DFT-HSE06 run on C4 Cr1 Mo4 Ta1 (space group P2/m) (remark: doubtful) finished: E_mix (ref. TaMo2C2 and CrMo2C2, both R-3m) = 16.39 meV/atom